DFT results

[PET-OMAD-S (machine-learned potential)] cubic NbPtGa [F-43m]: incompressibility = 165 GPa